First-principles data

Calculations on the (20-1) surface of MoAs2 (C2/m) (ending in As over As and Mo) with r²SCAN yield a tensile surface stress averaged over directions of 2.4 N/m.
With r²SCAN+rVV10, we obtain for the SrSn3Se4(201) surface (Cmmm) (SrSn3Se4 termination above SrSn3Se4) a tensile surface stress averaged over directions of 0.1 N/m.
Calculations on the TaW2Mo(101) surface (Immm) (half a layer of Mo termination above W) with r²SCAN yield a tensile surface stress averaged over directions of 3.5 N/m.
With r²SCAN, we obtain for the Ta6CN2(0001) surface (P-31m) (half a layer of N termination above 3 Ta) a tensile surface stress averaged over directions of 0.9 N/m.